We ran r2SCAN+rVV10 on C₅H₅N₅O₅ [C2/c, #15] and found that its electron effective mass me* at 12° from a is 1.9 m₀, its electron effective mass at 12° from the normal to the ab plane is 3.8 m₀ and its conduction-band effective mass along b is 7.3 m₀. We ran r2SCAN+rVV10 on Cs₂SrPaSe₄ (cesium strontium protactinium selenide) [P2/m, #10] and found that its conduction-band effective mass along b is 2.8 m₀, its me* at 5° from [101] is 2.8 m₀ and its me* at 3° from [101̄] is 10 m₀. When C₁₁H₈N₂ [P1̄, #2] is calculated with r2SCAN+rVV10, the electron effective mass at 5° from the c axis is 2.1 m₀, the electron effective mass me* at 13° from a is 5.5 m₀ and the effective electron mass at 13° to the b* axis is 11 m₀. When CsAmPS₄ [P2₁/m, #11] is calculated with r2SCAN+rVV10, the conduction-band effective mass along b is 0.50 m₀, the electron effective mass at 2° from the c axis is 0.70 m₀ and the electron effective mass at 2° from the normal to the bc plane is 0.92 m₀. When ZrSeS [P3m1, #156] is calculated with r2SCAN+rVV10, the conduction-band effective mass parallel to the ab plane is 0.51 m₀ and the me* along c is 1.9 m₀. We ran r2SCAN meta-GGA on AgAlGe₂O₆ [C2/c, #15] and found that its electron effective mass at 10° from the normal to the ab plane is 0.37 m₀, its conduction-band effective mass along b is 0.44 m₀ and its electron effective mass me* at 10° from a is 0.45 m₀. We ran r2SCAN meta-GGA on Rb₄Au₂O (rubidium gold oxide) [I4/mmm, #139] and found that its conduction-band effective mass parallel to the ab plane is 0.41 m₀ and its me* along c is 1.6 m₀. We ran r2SCAN+rVV10 on C₂₀H₁₄OS [P2₁/m, #11] and found that its conduction-band effective mass along b is 6.3 m₀, its electron effective mass me* at 7° from a is 9.8 m₀ and its electron effective mass at 7° from the normal to the ab plane is 44 m₀. When Rb₃Ho(PO₄)₂ [P3̄m1, #164] is calculated with r2SCAN meta-GGA, the conduction-band effective mass parallel to the ab plane is 0.46 m₀ and the me* along c is 0.48 m₀. We ran r2SCAN meta-GGA on YCuTeS [R3̄m, #166] and found that its conduction-band effective mass parallel to the ab plane is 0.65 m₀ and its me* along c is 0.83 m₀. When K₂NaTlO₃ (potassium sodium thallium oxide) [P2₁/c, #14] is calculated with r2SCAN meta-GGA, the me* at 10° from [101] is 0.43 m₀, the conduction-band effective mass along b is 0.46 m₀ and the me* at 25° from [101̄] is 0.48 m₀. When RaGeF₆ [R3̄, #148] is calculated with r2SCAN meta-GGA, the conduction-band effective mass parallel to the ab plane is 0.52 m₀ and the me* along c is 0.58 m₀.